Calculated properties

- Ba1 Pb1 Se2 (Pmm2, no. 25): r2SCAN+rVV10 hole mass (along b) 0.37 m_e, hole mass (along c) 0.46 m_e, hole mass (along a) 0.56 m_e
- Al2 Sb1 Se4 (P4/nnc, no. 126): r2SCAN+rVV10 hole mass (in the ab plane) 2.4 m_e, hole mass (along c) 2.2 m_e
- CsTc(SO4)2 (P-3): r²SCAN hole mass (in the ab plane) 9.4 m_e
- La4 O13 Si3 Sr1 (P6₃, no. 173): r²SCAN hole mass (in the ab plane) 25 m_e, hole mass (along c) 0.93 m_e